DFT results

* B11 TiAg (P4/nmm), +1.5% biaxial strain in the (001) plane, other dimensions held: DFT-PBE mean distance to the nearest neighbour 2.882 Å, shortest distance from Ag to its first shell of neighbours 2.956 Å, longest distance from Ag to its first shell of neighbours 2.987 Å
* CsPbBr$_{2}$I (Pmmm), lattice fixed to that of CsPbCl$_{2}$I: HSE06@PBE theoretical band gap 3.02 eV